Simulation summary

Bi3SbO7 (P-1) / r2SCAN+rVV10 / energy of formation -1.48 eV/atom
CeZnSn (P63/mmc) / r²SCAN / energy of formation -0.69 eV/atom
RaMn2As2 (I4/mmm) / r²SCAN / energy of formation -0.95 eV/atom
MgTi5Ga3 (P63/mcm) / r²SCAN / energy of formation -0.41 eV/atom
BaMn2Fe4O11 (Cc) / r2SCAN+U / energy of formation -1.98 eV/atom
monoclinic CaC2-III / r2SCAN+rVV10 / energy of formation -0.14 eV/atom; vs expt.: CaC2 (C11, I4/mmm): formation enthalpy = -59.8 kJ/mol (298 K)
BaCaNi3Ge2 (Pmma) / r²SCAN / energy of formation -0.45 eV/atom
Sr4PI5 (C2/m) / r²SCAN / energy of formation -1.85 eV/atom
Na3(BH4)2 (R-3m) / r2SCAN+rVV10 / energy of formation -0.33 eV/atom
Ga2IrO6 (Pnnm) / r²SCAN / energy of formation -1.36 eV/atom
Cd2MnTe3 (I-4m2) / r2SCAN+rVV10 / energy of formation -0.52 eV/atom
C15 ZrZn2 (Fd-3m) / r²SCAN / energy of formation -0.37 eV/atom; vs expt.: formation enthalpy = -148 kJ/mol (298 K)
Ag2GaBSe4 (I-4) / r²SCAN / energy of formation -0.33 eV/atom
Na2MgCl4 (Pbam) / r2SCAN+rVV10 / energy of formation -2.18 eV/atom
PrCuAl3 (I4mm) / r²SCAN / energy of formation -0.51 eV/atom
Ti3TaN2 (Cmcm) / r²SCAN / energy of formation -1.33 eV/atom
HfZr5N6 (P63/mcm) / r²SCAN / energy of formation -1.96 eV/atom
Mn6Co6Ga3Ge (R3m) / r²SCAN / energy of formation -0.24 eV/atom
SrB2S4 (P21/c) / r²SCAN / energy of formation -1.10 eV/atom
Zr5Si3H (P63/mcm) / r²SCAN / energy of formation -0.84 eV/atom
Sr2GaNbO6 (I4/m) / r²SCAN / energy of formation -2.98 eV/atom
Sn5Se6 (C2/m) / r2SCAN+rVV10 / energy of formation -0.38 eV/atom
YFeSi3 (I4mm) / r²SCAN / energy of formation -0.48 eV/atom
Sr3RhSn3 (Imm2) / r²SCAN / energy of formation -0.68 eV/atom
HfTi3O8 (P2/c) / r2SCAN+U / energy of formation -3.43 eV/atom
SrCaSi (Pnma) / r2SCAN+rVV10 / energy of formation -0.56 eV/atom
Rb2Sr(SeO4)2 (R-3m) / r²SCAN / energy of formation -1.70 eV/atom
Cu2ZnSnTeSe3 (Cm) / HSEsol / energy of formation -0.46 eV/atom
KLi2As (Pmmn) / r²SCAN / energy of formation -0.72 eV/atom
YPtCu (Cmcm) / r²SCAN / energy of formation -0.86 eV/atom
SrCaP2 (P-62m) / r2SCAN+rVV10 / energy of formation -1.28 eV/atom
MgCo4(TeO3)4Br2 (C2/c) / r2SCAN+U+rVV10 / energy of formation -1.34 eV/atom